Calculated properties

crystal & space group & case & method & result \\
\hline
Fe2Pt7 & P-31m & - & PBEsol+DMFT & long-time d-shell moment in the paramagnet (maximum over sites) 2.817 Bohr magnetons; highest instantaneous on-site magnetic moment of the d electrons 2.973 Bohr magnetons \\
TiSnPtSe6 & P312 & at 6 GPa & PBEsol+DMFT & long-time d-shell moment in the paramagnet (maximum over sites) 0.127 Bohr magnetons; highest instantaneous on-site magnetic moment of the d electrons 1.437 Bohr magnetons; mass enhancement factor 1.108 \\
Y2RuZnC & P4/mmm & -2% biaxial strain in the (100) plane & PBEsol+DMFT & long-time d-shell moment in the paramagnet (maximum over sites) 0.000 Bohr magnetons; highest instantaneous on-site magnetic moment of the d electrons 1.510 Bohr magnetons; mass enhancement factor 1.040 \\
L10 FePt & P4/mmm & at 2 GPa & PBEsol+DMFT & long-time d-shell moment in the paramagnet (maximum over sites) 2.510 Bohr magnetons; highest instantaneous on-site magnetic moment of the d electrons 2.769 Bohr magnetons \\
Mn5Si2Al & I4/mmm & - & PBEsol+DMFT & long-time d-shell moment in the paramagnet (maximum over sites) 2.244 Bohr magnetons; highest instantaneous on-site magnetic moment of the d electrons 2.739 Bohr magnetons \\
HfNbIr6 & Fm-3m & - & PBEsol+DMFT & long-time d-shell moment in the paramagnet (maximum over sites) 0.000 Bohr magnetons; highest instantaneous on-site magnetic moment of the d electrons 1.695 Bohr magnetons; mass enhancement factor 1.004 \\
D03 Mn3Si & - & - & PBEsol+DMFT & long-time d-shell moment in the paramagnet (maximum over sites) 2.223 Bohr magnetons; highest instantaneous on-site magnetic moment of the d electrons 2.699 Bohr magnetons \\
Sc2Ru3Co & R-3m & - & PBEsol+DMFT & long-time d-shell moment in the paramagnet (maximum over sites) 0.361 Bohr magnetons; highest instantaneous on-site magnetic moment of the d electrons 1.525 Bohr magnetons; mass enhancement factor 1.340 \\
CsFeSb & P4/nmm & at 8 GPa & PBEsol+DMFT & long-time d-shell moment in the paramagnet (maximum over sites) 1.074 Bohr magnetons; highest instantaneous on-site magnetic moment of the d electrons 2.044 Bohr magnetons; mass enhancement factor 2.442 \\
Fe3Al2Si & P-3m1 & +1% biaxial strain in the (0001) plane & PBEsol+DMFT & long-time d-shell moment in the paramagnet (maximum over sites) 0.326 Bohr magnetons; highest instantaneous on-site magnetic moment of the d electrons 1.647 Bohr magnetons; mass enhancement factor 1.457 \\
MgMnMo2O8 & P2 & +1% biaxial strain in the (010) plane, other dimensions held & PBEsol+DMFT & long-time d-shell moment in the paramagnet (maximum over sites) 4.787 Bohr magnetons; highest instantaneous on-site magnetic moment of the d electrons 4.810 Bohr magnetons \\
Mn2CoSn & F-43m & at 20 GPa & PBEsol+DMFT & long-time d-shell moment in the paramagnet (maximum over sites) 3.153 Bohr magnetons; highest instantaneous on-site magnetic moment of the d electrons 3.390 Bohr magnetons \\
Fe4CuPd2Ni & P4/mmm & - & PBEsol+DMFT & long-time d-shell moment in the paramagnet (maximum over sites) 2.446 Bohr magnetons; highest instantaneous on-site magnetic moment of the d electrons 2.701 Bohr magnetons \\
In2MnZr2S6 & C2/m & - & PBEsol+DMFT & long-time d-shell moment in the paramagnet (maximum over sites) 4.648 Bohr magnetons; highest instantaneous on-site magnetic moment of the d electrons 4.687 Bohr magnetons \\
TiVN2 & R-3m & -2.4% uniaxial strain along [11-20] & PBEsol+DMFT & long-time d-shell moment in the paramagnet (maximum over sites) 0.661 Bohr magnetons; highest instantaneous on-site magnetic moment of the d electrons 1.902 Bohr magnetons; mass enhancement factor 1.722 \\
BiNiO3 & R-3c & - & PBEsol+DMFT & long-time d-shell moment in the paramagnet (maximum over sites) 0.620 Bohr magnetons; highest instantaneous on-site magnetic moment of the d electrons 1.372 Bohr magnetons; mass enhancement factor 2.598 \\